Calculated properties

formula & space group & case & method & result \\
\hline
Ca$_{2}$Ir$_{5}$B$_{4}$ & Fmmm & neutral vacant Ir site (site 3 of 3), 44 atoms per supercell & r2SCAN meta-GGA & density of states within about 0.4 eV of the Fermi level 0.304 states/eV per atom \\
YRuAl11 & P-1 & neutral Y-on-Al antisite (next to 10 Al), 26-atom cell & HSE06 hybrid DFT & density of states within about 0.4 eV of the Fermi level 0.352 states/eV per atom \\
WPt6In & P4/mmm & - & MS1 & density of states within about 0.4 eV of the Fermi level 0.649 states/eV per atom \\
IrWO$_{5}$ & Amm2 & Cl substitutional on O (next to 2 Ir and 1 W), substituted fraction x = 1/20 & optB86b-vdW & density of states within about 0.4 eV of the Fermi level 0.370 states/eV per atom \\
TaRuO$_{4}$ & I4$_{1}$md & - & r2SCAN meta-GGA & density of states within about 0.4 eV of the Fermi level 0.222 states/eV per atom; spin polarisation near the Fermi level -43.06 %; largest spin moment on one atom 0.665 μB \\
Y$_{8}$SnSb$_{3}$Te$_{4}$ & R$\bar{3}$m & - & optB88-vdW & density of states within about 0.4 eV of the Fermi level 0.367 states/eV per atom \\
NbO & Pm$\bar{3}$m & Mg substitutional on Nb, substituted fraction x = 1/12 & HSE06 hybrid DFT & density of states within about 0.4 eV of the Fermi level 0.228 states/eV per atom \\
LaAg$_{8}$Cu$_{4}$ & C2/m & Pt substitutional on Ag (14-fold site), substituted fraction x = 1/16 & DFT (PBEsol) & density of states within about 0.4 eV of the Fermi level 0.343 states/eV per atom \\